## amorphous-phase InGaZnO₄, O atom (bonded to 2 In and 1 Zn; 2.95 Å from the defect) at an O vacancy holding one H (charge +1; as H on metal; the missing O was bonded to 1 In, 1 Ga and 2 Zn; nearest metals Ga at 2.0 Å, Zn at 2.2 Å, Zn at 2.4 Å, In at 3.0 Å and Ga at 3.1 Å)
LAK on r2SCAN geometries results
remark: such values missed their lab check; a learned potential made the glass
NQCC C_Q for ¹⁷O: 4.77 MHz